First-principles data

According to r²SCAN+rVV10, SrCaMgP2 (Cmc21) (remark: without LO-TO splitting) has a highest-frequency Γ mode without LO–TO splitting of 352 1/cm. At the r²SCAN+rVV10 and r²SCAN level, Ag2HgGeTeS3 (Cm) shows an elastic modulus c11 of 87.3 GPa, an elastic modulus c12 of 28.0 GPa, an elastic modulus c13 of 45.5 GPa, an elastic modulus c22 of 69.3 GPa, an elastic modulus c23 of 39.0 GPa and an elastic modulus c33 of 61.6 GPa. At the r²SCAN level, the sodium lithium selenide NaLiSe (Pnma) shows an electron–LO-phonon coupling constant αe of 1.42, an electron polaron binding energy of 47 meV, a polaron effective mass m*p (electron) of 0.34 m_0, a Fröhlich α (holes) of 3.09, a binding energy of the hole polaron of 106 meV and a mean energy of the longitudinal polar phonons of 33 meV. At the PBEsol + SOC level, Y2CuAuAl6 (P4mm) shows a Drude plasma energy of 4.0 eV, an rms Fermi velocity of 0.66 ×10⁶ m/s, a density of states at the Fermi level for both spins of 0.26 per eV per atom, a λe-ph of 0.25, a transport electron-phonon coupling constant of 0.25 and a phonon energy at which the cumulative transport electron-phonon coupling reaches half its total of 14 meV.